Crystal; Space group; Case; Method; Remark; Energy of formation [eV]
Hf2Zr2Co2In5; P2/m; neutral In-on-Hf antisite, 33-atom cell, from the pure elements; SevenNet-l3i5 (machine-learned potential); -; 1.07
Sr₃Cr₂O₈; #166; neutral vacancy on the Cr sublattice (V_{Cr}), 26-atom supercell, elemental reference states; DFT (PBEsol); doubtful: the cell, or its vacuum, may be too small for this result; 11.60
Mg₃Cd₃Zn₂O₈; #38; neutral vacancy on the Cd sublattice (V_{Cd}) (site 1 of 2), 32-atom supercell, elemental reference states; WC; doubtful: it includes the strain energy of another functional's geometry; 3.66
Cs₂NbClI₅; #107; neutral vacancy on the I sublattice (V_{I}) (site 1 of 2), 36-atom supercell, elemental reference states; DFT (r2SCAN); -; 1.80